DFT results

Q: What does RPBE give for Ga2SnBi2 (I4/mmm) (remark: on (001))?
A: The double-layer capacitance (RPBE) is 18.3 μF/cm² and the E_pzc from RPBE is -0.83 V.

Q: What does RPBE give for GaSnBi (I4mm) (remark: on (105))?
A: The double-layer capacitance (RPBE) is 17.1 μF/cm² and the E_pzc from RPBE is -0.81 V.

Task: estimate the RPBE result for telluropalladinite (Pd9Te4) (remark: on (110)).
Answer: double-layer capacitance (RPBE) 13.6 μF/cm² and E_pzc from RPBE -0.09 V

Q: What does RPBE give for the Ni-Cu compound NiCu3 (Cmmm) (remark: on (001))?
A: The double-layer capacitance (RPBE) is 16.8 μF/cm² and the E_pzc from RPBE is -0.09 V.

Task: estimate the RPBE result for ikunolite (Bi4S3) (remark: on (0001)).
Answer: double-layer capacitance (RPBE) 10.6 μF/cm² and E_pzc from RPBE -0.44 V

Q: What does RPBE give for Ni4N (Pm-3m) (remark: on (100))?
A: The double-layer capacitance (RPBE) is 19.8 μF/cm² and the E_pzc from RPBE is -0.22 V.